r2SCAN+D3 gives europium(II) telluride [F4̄3m] a formation energy of -1.57 eV per atom. Experimentally, EuTe (Fm-3m) has a formation enthalpy of -389.9 kJ/mol, or -2.021 eV/atom.